Computed values

m-HfO2, H interstitial defect next to F replacing O, 4-fold Hf-coordinated O site, mean distance 2.20 Å, total magnetic moment 1 μB for q = -1 and 0 μB for q = -2, metastable configuration for q = -1
functional: DD-r²SCAN
remark: it has rearranged away from the named sites; one charge is never the lowest (negative U); such values missed their lab check
vertical photoionization energy (electron release from charge -2): 1.80 eV

beta-Ga2O3, Te replacing O, at the O site with 3 Ga neighbors (average distance 1.91 Å), spin moment 1 μB in the +5 charge state and 0 μB in the +4 charge state
functional: hybrid DFT (HSE06)
remark: it has rearranged away from the named sites; one charge is never the lowest (negative U); the same atoms are lower as another defect; an unsure charge correction; the host also self-traps holes; such energies were too low in their lab check
vertical photoionization energy (hole release from charge +5): 2.38 eV

quartz (SiO2) (No. 154), vacancy on the O sublattice next to Sn replacing Si, M_tot = 0 μ_B at q = 0, M_tot = 1 μ_B at q = -1
functional: DFT (r2SCAN)
remark: such energies were too low in their lab check
vertical photoionization energy (electron release from charge -1): 2.77 eV
vertical emission energy if radiative (hole capture at charge -1): 3.84 eV

diamond cubic Si, Ge interstitial defect, M_tot = 0 μ_B at q = +2, M_tot = 1 μ_B at q = +1
functional: hybrid DFT (HSE06)
remark: one charge is never the lowest (negative U); such energies were too low in their lab check
vertical photoionization energy (electron release from charge +1): 0.56 eV
vertical emission energy if radiative (hole capture at charge +1): 0.58 eV

beta-Si3N4, Ge replacing Si, M_tot = 0 μ_B at q = 0, M_tot = 1 μ_B at q = -1
functional: DD-r²SCAN
remark: one charge is never the lowest (negative U); such values missed their lab check
vertical photoionization energy (electron release from charge -1): 2.46 eV
vertical emission energy if radiative (hole capture at charge -1): 4.49 eV

wurtzite GaN (P63mc), Si on Ga's site next to a vacancy of N, net spin 1 μB at charge +1 and 0 μB at charge 0
functional: HISS
remark: the pair isn't bound at some charges; such values missed their lab check
vertical photoionization energy (electron release from charge 0): 1.79 eV
vertical emission energy if radiative (hole capture at charge 0): 2.26 eV

bixbyite In2O3, Cu replacing In, at the In site with 6 O neighbors (average distance 2.18 Å), spin moment 3 μB in the +1 charge state and 2 μB in the 0 charge state
functional: DD-r²SCAN
remark: the spin is unsure; the host also self-traps holes; such values missed their lab check
vertical photoionization energy (hole release from charge +1): 2.02 eV

alpha-Al2O3 (No. 167), P replacing Al, M_tot = 0 μ_B at q = +2, M_tot = 1 μ_B at q = +1
functional: DFT (r2SCAN)
remark: one charge is never the lowest (negative U); such energies were too low in their lab check
vertical photoionization energy (electron release from charge +1): 5.55 eV
vertical emission energy if radiative (hole capture at charge +1): 1.60 eV